- 4H-SiC (P63mc), +4.5% (0001) biaxial strain, out-of-plane dimension fixed: PBEsol theoretical band gap 1.8 eV [observed: unstrained SiC (4H, P63mc): band gap 3.2 eV (indirect)]